With r2SCAN, we obtain for a W substitutional on Ti (WTi) in ordered Zr0.5Ti0.5C in R-3m, rhombohedral (with 25% tungsten) a lattice constant a of 3.200 Å, a lattice constant c of 15.67 Å, a mean distance from the doped site to its 6 nearest neighbours of 2.196 Å and a change in volume per atom of -0.597 %. Calculations on CoAg intermetallic in P-6m2, hexagonal with PET-OMat-S (machine-learned potential) yield a shear modulus (Hill average) of 43.00 GPa, a Young's modulus (Hill average) of 115.8 GPa, an elastic constant C11 of 205.8 GPa, an elastic constant C12 of 119.4 GPa, an elastic constant C13 of 69.95 GPa and an elastic constant C33 of 202.9 GPa. With PBE, we obtain for a neutral vacant Ti site (VTi) in ordered Zr0.5Ti0.5N in P-6m2, hexagonal (36-atom cell, chemical potentials of the pure elements) (remark: doubtful: it includes the strain energy of another functional's geometry) a formation energy of 4.7 eV. With r2SCAN, we obtain for a Si substitutional on Au (SiAu) in AuPS4 in I-4, tetragonal (1/4 substitution) a lattice constant a of 6.171 Å, a lattice constant c of 7.340 Å, a mean distance from the doped site to its 4 nearest neighbours of 2.153 Å and a change in volume per atom of 1.100 %. Calculations on a Rb substitutional on Cs (RbCs) in CsKAgGaF6 in F-43m, cubic (1/4 substitution) with HSE06@PBE yield a calculated widest gap near the Fermi level of 4.336 eV and a calculated gap between filled and empty levels of 4.336 eV. Calculations on NaMgAs in P4/nmm with HSE06@PBE yield a calculated band gap of 1.7 eV. Calculations on an In substitutional on Ga (InGa) in gallium niobium nitride Ga3Nb3N8 in P-6, hexagonal (1/6 substitution) with LDA yield a lattice constant a of 8.434 Å, a lattice constant c of 3.290 Å, a mean distance from the doped site to its 4 nearest neighbours of 2.096 Å and a change in volume per atom of 2.159 %. With HSE06@PBE, we obtain for a 2D form of Ge2SbInS5 in P3m1, trigonal (number of layers: 1) a calculated smallest direct gap of 1.307 eV. With PBEsol, we obtain for a (010) slab of lithium tantalum oxide LiTaO3 in Cmcm, orthorhombic (15.0 Å thick) a surface energy of 3.1 J/m2. Calculations on a (0001) slab of ThCd3 intermetallic in P63/mmc, hexagonal (7.3 Å thick) with r2SCAN+SOC yield a work function of 3.6 eV. With WC, we obtain for a vanadium substitutional on Ti (site 1 of 2) in ordered Hf0.25Ti0.75O2 in Cmmm, orthorhombic (1/6 substitution) a net spin moment of the cell of 1 μB and a largest spin moment on one atom of 0.849 μB. With PBE, we obtain for a (100) film of MnP (about 8 Å thick, with B for the outermost P) a density of states within about 0.2 eV of the Fermi level of 0.668 states/eV per atom, a spin polarisation near the Fermi level of -37.92 % and a largest spin moment on one atom of 2.063 μB. With PBE+D3(BJ), we obtain for In6TeSSe4 in Cm, monoclinic a volume of 30 Å³/atom. Calculations on an Al substitutional on Ge (AlGe) (site 3 of 9) in ordered Sn0.25Ge0.75 in P3m1, trigonal (1/27 substitution) with WC yield a calculated gap between filled and empty levels of 0.000 eV. Calculations on a neutral Sc self-interstitial (Sc(i)) in C-type Sc2O3 (40-atom host supercell, Sc-rich regime) with r2SCAN yield a formation energy of 3.6 eV. Calculations on a 2D form of Hf4Zr2Se11S with PET-MAD-S 1.6 (machine-learned potential) yield a formation energy of -1.6 eV/atom.